DFT results

crystal, symmetry, system, functional, remark, result
zinc-blende Si0.5Ge0.5, -, "Br diffusing interstitially, an ordered alloy, path: the lowest for long-range travel, charge +1", DFT-r2SCAN, a rival form or path lies close; an unconfirmed saddle; not checked against measurements, migration barrier at a hydrostatic volume change of -1.5% 1.647 eV; migration barrier at a hydrostatic volume change of +1.5% 1.588 eV; migration barrier at -2% biaxial strain in the (001) plane in the most favourable orientation 1.477 eV; migration barrier at +2% biaxial strain in the (001) plane in the most favourable orientation 1.478 eV; migration barrier at -1% strain under uniaxial stress along [110] in the most favourable orientation 1.644 eV; migration barrier at +1% strain under uniaxial stress along [110] in the most favourable orientation 1.648 eV
α-Al2O3, R-3c, "Ga diffusing interstitially, path: the lowest for long-range travel, charge +1", DFT-r2SCAN, a rival form or path lies close; not checked against measurements, migration barrier at a hydrostatic volume change of -1.5% 1.841 eV; migration barrier at a hydrostatic volume change of +1.5% 1.845 eV; migration barrier at +2% biaxial strain in the (001) plane 1.886 eV; migration barrier at -1% strain under uniaxial stress along [100] in the most favourable orientation 1.805 eV
Si-I, -, "H diffusing interstitially, path: the lowest for long-range travel, charge -1", DFT-r2SCAN, this method missed its lab check, migration barrier at a hydrostatic volume change of -1.5% 0.394 eV; migration barrier at a hydrostatic volume change of +1.5% 0.413 eV; migration barrier at -2% biaxial strain in the (001) plane in the most favourable orientation 0.365 eV; migration barrier at +2% biaxial strain in the (001) plane in the most favourable orientation 0.383 eV; migration barrier at -1% strain under uniaxial stress along [110] in the most favourable orientation 0.378 eV; migration barrier at +1% strain under uniaxial stress along [110] in the most favourable orientation 0.377 eV
CuAu-I ordered In0.5Ga0.5As, -, "C diffusing interstitially, an ordered alloy, path: the lowest for long-range travel within one plane, charge +2", DFT-r2SCAN, a rival form or path lies close; not checked against measurements, migration barrier at a hydrostatic volume change of -1.5% 0.975 eV; migration barrier at a hydrostatic volume change of +1.5% 0.931 eV; migration barrier at -2% biaxial strain in the (001) plane 0.913 eV; migration barrier at +2% biaxial strain in the (001) plane 0.997 eV; migration barrier at -1% strain under uniaxial stress along [100] of the tetragonal cell in the most favourable orientation 0.898 eV; migration barrier at +1% strain under uniaxial stress along [100] of the tetragonal cell in the most favourable orientation 0.920 eV
monoclinic ZrO2, P21/c, "Ar migration by the interstitial mechanism, path: the lowest for long-range travel within one plane, charge 0", DFT-r2SCAN, a rival form or path lies close; not checked against measurements, migration barrier at a hydrostatic volume change of -1.5% 2.550 eV; migration barrier at a hydrostatic volume change of +1.5% 2.219 eV; migration barrier at +2% biaxial strain in the (001) plane 1.905 eV; migration barrier at -1% strain under uniaxial stress along [100] 2.467 eV; migration barrier at +1% strain under uniaxial stress along [100] 2.320 eV
polar orthorhombic HfO2, Pca2_1, "F diffusing interstitially, path: the lowest for long-range travel along one line, charge -1", DFT-r2SCAN, not checked against measurements, migration barrier at a hydrostatic volume change of -1.5% 0.828 eV; migration barrier at a hydrostatic volume change of +1.5% 0.820 eV; migration barrier at -2% biaxial strain in the (001) plane 0.719 eV; migration barrier at +2% biaxial strain in the (001) plane 0.952 eV; migration barrier at -1% strain under uniaxial stress along [100] 0.809 eV; migration barrier at +1% strain under uniaxial stress along [100] 0.847 eV
diamond-cubic Ge, Fd-3m, "Ga diffusing interstitially, path: the lowest for long-range travel, charge +1", DFT-r2SCAN, this method missed its lab check, migration barrier at a hydrostatic volume change of -1.5% 1.150 eV; migration barrier at a hydrostatic volume change of +1.5% 1.086 eV; migration barrier at -2% biaxial strain in the (001) plane in the most favourable orientation 1.158 eV; migration barrier at +2% biaxial strain in the (001) plane in the most favourable orientation 1.048 eV; migration barrier at -1% strain under uniaxial stress along [110] in the most favourable orientation 1.092 eV; migration barrier at +1% strain under uniaxial stress along [110] in the most favourable orientation 1.063 eV
C, Fd-3m, "Zn migration by the interstitial mechanism, path: the lowest for long-range travel, charge +2", DFT-r2SCAN, this method missed its lab check, migration barrier at a hydrostatic volume change of -1.5% 0.718 eV; migration barrier at a hydrostatic volume change of +1.5% 0.609 eV; migration barrier at -2% biaxial strain in the (001) plane in the most favourable orientation 0.782 eV; migration barrier at +2% biaxial strain in the (001) plane in the most favourable orientation 0.526 eV; migration barrier at -1% strain under uniaxial stress along [110] in the most favourable orientation 0.564 eV; migration barrier at +1% strain under uniaxial stress along [110] in the most favourable orientation 0.503 eV
4H-SiC, P6_3mc, "Zr diffusing interstitially, path: the lowest for long-range travel within one plane, charge 0", DFT-r2SCAN, a change of spin could lower the barrier; the supercell may bias an open shell's anisotropy; not checked against measurements, migration barrier at a hydrostatic volume change of -1.5% 1.967 eV; migration barrier at a hydrostatic volume change of +1.5% 1.951 eV; migration barrier at -2% biaxial strain in the (001) plane 2.087 eV; migration barrier at +2% biaxial strain in the (001) plane 1.764 eV; migration barrier at -1% strain under uniaxial stress along [100] in the most favourable orientation 1.998 eV; migration barrier at +1% strain under uniaxial stress along [100] in the most favourable orientation 1.905 eV
alpha-quartz SiO2, P3_221, "H diffusing interstitially, path: the lowest for long-range travel along one line, charge +1", DFT-r2SCAN, not checked against measurements, migration barrier at a hydrostatic volume change of -1.5% 0.426 eV; migration barrier at a hydrostatic volume change of +1.5% 0.411 eV; migration barrier at -2% biaxial strain in the (001) plane 0.442 eV; migration barrier at +2% biaxial strain in the (001) plane 0.414 eV; migration barrier at -1% strain under uniaxial stress along [100] in the most favourable orientation 0.401 eV; migration barrier at +1% strain under uniaxial stress along [100] in the most favourable orientation 0.382 eV
ordered Hf0.5Zr0.5O2, Pc, "Pd diffusing interstitially, an ordered alloy, path: the lowest for long-range travel along one line, charge +2", DFT-r2SCAN, a rival form or path lies close; not checked against measurements, migration barrier at a hydrostatic volume change of -1.5% 2.135 eV; migration barrier at a hydrostatic volume change of +1.5% 1.920 eV; migration barrier at -2% biaxial strain in the (001) plane 2.197 eV; migration barrier at +2% biaxial strain in the (001) plane 1.942 eV; migration barrier at -1% strain under uniaxial stress along [100] 2.049 eV; migration barrier at +1% strain under uniaxial stress along [100] 2.007 eV
face-centered cubic Ir, -, "He diffusing interstitially, path: the lowest for long-range travel", DFT-PBEsol, this method missed its lab check, migration barrier at a hydrostatic volume change of -1.5% 0.219 eV; migration barrier at a hydrostatic volume change of +1.5% 0.165 eV; migration barrier at -2% biaxial strain in the (111) plane in the most favourable orientation 0.108 eV; migration barrier at +2% biaxial strain in the (111) plane in the most favourable orientation 0.067 eV; migration barrier at -1% strain under uniaxial stress along [100] in the most favourable orientation 0.182 eV; migration barrier at +1% strain under uniaxial stress along [100] in the most favourable orientation 0.174 eV
Ag, Fm-3m, "Ru migration by the vacancy mechanism, path: the lowest for long-range travel, on Ag's site, paired with a vacancy of Ag", DFT-PBEsol, a rival form or path lies close; this method missed its lab check, migration barrier at a hydrostatic volume change of -1.5% 1.494 eV; migration barrier at a hydrostatic volume change of +1.5% 1.414 eV; migration barrier at -2% biaxial strain in the (111) plane in the most favourable orientation 1.522 eV; migration barrier at +2% biaxial strain in the (111) plane in the most favourable orientation 1.380 eV; migration barrier at -1% strain under uniaxial stress along [100] in the most favourable orientation 1.421 eV; migration barrier at +1% strain under uniaxial stress along [100] in the most favourable orientation 1.377 eV
bixbyite In2O3, -, "Ge diffusing interstitially, path: the lowest for long-range travel, charge +2", DFT-r2SCAN, a rival form or path lies close; not checked against measurements, migration barrier at a hydrostatic volume change of -1.5% 1.014 eV; migration barrier at a hydrostatic volume change of +1.5% 0.901 eV; migration barrier at -1% strain under uniaxial stress along [110] in the most favourable orientation 0.964 eV; migration barrier at +1% strain under uniaxial stress along [110] in the most favourable orientation 0.896 eV
zinc-blende InP, F-43m, "Si diffusing interstitially, path: the lowest for long-range travel, charge +2", DFT-r2SCAN, a rival form or path lies close; this method missed its lab check, migration barrier at a hydrostatic volume change of -1.5% 1.323 eV; migration barrier at a hydrostatic volume change of +1.5% 1.214 eV; migration barrier at -2% biaxial strain in the (001) plane in the most favourable orientation 1.230 eV; migration barrier at +2% biaxial strain in the (001) plane in the most favourable orientation 1.137 eV; migration barrier at -1% strain under uniaxial stress along [110] in the most favourable orientation 1.199 eV; migration barrier at +1% strain under uniaxial stress along [110] in the most favourable orientation 1.199 eV
hexagonal GaN, -, "diffusion of the Zn_Ga-V_Ga complex, path: the lowest for long-range travel within one plane, charge -4", DFT-r2SCAN, the pair may not be bound; a rival form or path lies close; not checked against measurements, migration barrier at a hydrostatic volume change of -1.5% 2.145 eV; migration barrier at a hydrostatic volume change of +1.5% 2.231 eV; migration barrier at -2% biaxial strain in the (001) plane 2.062 eV; migration barrier at +2% biaxial strain in the (001) plane 2.302 eV; migration barrier at -1% strain under uniaxial stress along [100] in the most favourable orientation 2.064 eV; migration barrier at +1% strain under uniaxial stress along [100] in the most favourable orientation 2.140 eV
Al, Fm-3m, "Mo migration by the vacancy mechanism, path: the lowest for long-range travel, on Al's site, paired with a vacancy of Al", DFT-PBEsol, this method missed its lab check, migration barrier at a hydrostatic volume change of -1.5% 2.372 eV; migration barrier at a hydrostatic volume change of +1.5% 2.329 eV; migration barrier at -2% biaxial strain in the (111) plane in the most favourable orientation 2.315 eV; migration barrier at +2% biaxial strain in the (111) plane in the most favourable orientation 2.259 eV; migration barrier at -1% strain under uniaxial stress along [100] in the most favourable orientation 2.328 eV; migration barrier at +1% strain under uniaxial stress along [100] in the most favourable orientation 2.275 eV
orthorhombic NiSi, Pnma, "diffusion of the Pd_Ni-V_Ni complex, path: the lowest for long-range travel", DFT-PBEsol, a rival form or path lies close; not checked against measurements, migration barrier at a hydrostatic volume change of -1.5% 2.625 eV; migration barrier at a hydrostatic volume change of +1.5% 2.470 eV; migration barrier at -2% biaxial strain in the (001) plane 2.521 eV; migration barrier at +2% biaxial strain in the (001) plane 2.416 eV; migration barrier at -1% strain under uniaxial stress along [100] 2.503 eV; migration barrier at +1% strain under uniaxial stress along [100] 2.565 eV
MgO, Fm-3m, "H diffusing interstitially, path: the lowest for long-range travel, charge -1", DFT-r2SCAN, not checked against measurements, migration barrier at a hydrostatic volume change of -1.5% 0.976 eV; migration barrier at a hydrostatic volume change of +1.5% 0.872 eV; migration barrier at -2% biaxial strain in the (001) plane in the most favourable orientation 0.792 eV; migration barrier at +2% biaxial strain in the (001) plane in the most favourable orientation 0.560 eV; migration barrier at -1% strain under uniaxial stress along [110] in the most favourable orientation 0.904 eV; migration barrier at +1% strain under uniaxial stress along [110] in the most favourable orientation 0.772 eV
C54 TiSi2, Fddd, "Au migration by the vacancy mechanism, path: the lowest for long-range travel along one line, on Ti's site, paired with a vacancy of Ti", DFT-PBEsol, a rival form or path lies close; not checked against measurements, migration barrier at a hydrostatic volume change of -1.5% 4.521 eV; migration barrier at a hydrostatic volume change of +1.5% 4.294 eV; migration barrier at -2% biaxial strain in the (001) plane 4.589 eV; migration barrier at +2% biaxial strain in the (001) plane 4.138 eV; migration barrier at -1% strain under uniaxial stress along [100] 4.464 eV; migration barrier at +1% strain under uniaxial stress along [100] 4.335 eV
β-Ga2O3, -, "Mn diffusing interstitially, path: the lowest for long-range travel along one line, charge +3", DFT-r2SCAN, a rival form or path lies close; the supercell may bias an open shell's anisotropy; not checked against measurements, migration barrier at a hydrostatic volume change of -1.5% 0.550 eV; migration barrier at a hydrostatic volume change of +1.5% 0.592 eV; migration barrier at -2% biaxial strain in the (001) plane 0.632 eV; migration barrier at +2% biaxial strain in the (001) plane 0.563 eV; migration barrier at -1% strain under uniaxial stress along [100] 0.561 eV; migration barrier at +1% strain under uniaxial stress along [100] 0.585 eV
Co, Fm-3m, "Co migration by the vacancy mechanism, path: a nearest-neighbour hop", RPBE, this method missed its lab check, migration barrier at a hydrostatic volume change of -1.5% 0.996 eV; migration barrier at a hydrostatic volume change of +1.5% 0.940 eV; migration barrier at -2% biaxial strain in the (111) plane in the most favourable orientation 0.998 eV; migration barrier at +2% biaxial strain in the (111) plane in the most favourable orientation 0.872 eV; migration barrier at -1% strain under uniaxial stress along [100] in the most favourable orientation 0.936 eV; migration barrier at +1% strain under uniaxial stress along [100] in the most favourable orientation 0.897 eV
ZB GaAs, -, "diffusion of the Ge_Ga-V_Ga complex, path: the lowest for long-range travel, charge -2", DFT-r2SCAN, a rival form or path lies close; this method missed its lab check, migration barrier at a hydrostatic volume change of -1.5% 2.228 eV; migration barrier at a hydrostatic volume change of +1.5% 2.210 eV; migration barrier at -2% biaxial strain in the (001) plane in the most favourable orientation 2.032 eV; migration barrier at +2% biaxial strain in the (001) plane in the most favourable orientation 2.075 eV; migration barrier at -1% strain under uniaxial stress along [110] in the most favourable orientation 2.163 eV; migration barrier at +1% strain under uniaxial stress along [110] in the most favourable orientation 2.182 eV
cubic Sc2O3, -, "diffusion of the N_O-V_O complex, path: the lowest for long-range travel, charge +1", DFT-r2SCAN, a rival form or path lies close; not checked against measurements, migration barrier at a hydrostatic volume change of -1.5% 1.598 eV; migration barrier at a hydrostatic volume change of +1.5% 1.460 eV; migration barrier at -2% biaxial strain in the (001) plane in the most favourable orientation 1.575 eV; migration barrier at +2% biaxial strain in the (001) plane in the most favourable orientation 1.278 eV; migration barrier at -1% strain under uniaxial stress along [110] in the most favourable orientation 1.561 eV; migration barrier at +1% strain under uniaxial stress along [110] in the most favourable orientation 1.462 eV